DFT results

AuCo2NiPt4 (P4mm, #99)
functional: DFT (r2SCAN)
total magnetic moment per atom: 0.81 μ_B/atom

CoFe5 (Amm2, #38)
functional: hybrid DFT (HSE06)
total magnetic moment per atom: 2.62 μ_B/atom

HfMn2Ni9 (P4/mmm, #123)
functional: DFT (PBEsol)
total magnetic moment per atom: 0.73 μ_B/atom

CuNpOP (P4/nmm, #129)
functional: DFT (PBEsol)
total magnetic moment per atom: 0.76 μ_B/atom